Compound & Case & Method & Remark & Result \\
\hline
tetragonal HfO₂:Y,Ta (P42/nmc, 12.5% Y and 12.5% Ta relative to all cations) & fully relaxed, single Hf₂₄Y₄Ta₄O₆₄ SQS & hybrid DFT (HSE06) & not checked against measurements; the tetragonal cell is distorted, and is tetragonal only on average & calculated bandgap energy (counting any defect levels) 5.43 eV \\
zinc-blende-type Al₀.₇₅Sc₀.₂₅N alloyed with B at a cation fraction of 12.5% & fully relaxed, single Al₃₀Sc₁₂B₆N₄₈ SQS & HSE06 on r2SCAN+rVV10 geometries & this method missed its lab check & calculated bandgap energy (counting any defect levels) 3.16 eV \\
anatase TiO₂:Al (4 Al replacing Ti, 2 O vacancies, 12-formula-unit cell) & most stable of the configurations tested, unstressed C2/c structure & HSE06 on r2SCAN+rVV10 geometries & not checked against measurements & calculated bandgap energy 4.82 eV \\
180° (101̄0) wall in R3c-structured LiNbO₃ & X-wall, -3% biaxial strain in the basal plane & r2SCAN+rVV10 & not checked against measurements & calculated bandgap energy (of a single domain, on the supercell's k-mesh) 4.02 eV; calculated bandgap energy (with the walls, on the supercell's k-mesh) 3.25 eV; VBM shift relative to a single domain 0.19 eV; conduction-band edge shift relative to a single domain -0.58 eV \\
P21/c HfO₂ with 6.25% of the cations replaced by Al and 6.25% by P & fully relaxed, single Hf₂₈Al₂P₂O₆₄ SQS & DFT (LDA) & not checked against measurements & calculated bandgap energy (counting any defect levels) 3.95 eV \\
planar-constrained hexagonal h-AlN with 4.17% of the cations replaced by Gd & fully relaxed, single Al₄₆Gd₂N₄₈ SQS & DFT (LDA) & the same calculation in HSE06 missed its lab check; 4f levels left out & calculated bandgap energy (counting any defect levels) 3.26 eV \\
baddeleyite-type TiO2 with 2 Hf for Ti in 8 formula units & single stress-free SQS cell, P1 & HSE06 on r2SCAN+rVV10 geometries & not checked against measurements; the baddeleyite-type cell's phonons weren't tested & calculated bandgap energy 4.02 eV \\
monoclinic (P21/c) ZrO2 with Ga on 12.5% of the cation sites and F on 6.25% of the anion sites & stress-free, one quasi-random Zr28Ga4O60F4 cell & DFT (r2SCAN) & not checked against measurements & calculated bandgap energy (counting any defect levels) 4.25 eV \\
Y–Si co-doped polar o-phase HfO₂ (Pca2_1) with Y on 6.25% and Si on 3.12% of cation sites, compensated by vacancies on 1.56% of O sites & fully relaxed, single Hf₂₉Y₂SiO₆₃ SQS & HSE06 on r2SCAN+rVV10 geometries & not checked against measurements & calculated bandgap energy (counting any defect levels) 5.59 eV \\
bilayer of WSSe (S-W-Se from the bottom) on MoSSe (S-Mo-Se from the bottom) in AbA CaC stacking & stacking written from the bottom layer up, anion sites capitalized, lattice mismatch fully accommodated by strain & HSE06 on r2SCAN+rVV10 geometries & not checked against measurements & calculated bandgap energy 1.55 eV \\
stack of MoSe2, MoSe2 and WSe2 (bottom to top) in AbA BcB CbC stacking & stacking written from the bottom layer up, anion sites capitalized, lattice mismatch fully accommodated by strain & HSE06 on r2SCAN+rVV10 geometries & not checked against measurements & calculated bandgap energy 1.59 eV \\
m-ZrO₂ (P21/c) & +2% biaxial strain relative to the polar phase's (101) plane, lowest-energy orientation for this phase & DFT (PBEsol) & not checked against measurements & calculated bandgap energy 3.96 eV \\